{"compound": "TiN", "space_group": "Fm-3m", "system": "dissolved Zn, rich limits set by the pure elements or spontaneous vacancies, ignoring other compounds", "method": "RPBE on r²SCAN geometries", "remark": "the same calculation in r2SCAN missed its lab check", "equilibrium activation energy Q for diffusion via N vacancies in the Ti-rich limit, measured from its lowest-energy site [eV]": 3.92, "activation energy for N-vacancy-mediated diffusion at equilibrium under N-rich conditions, referenced to the most stable site [eV]": 9.21}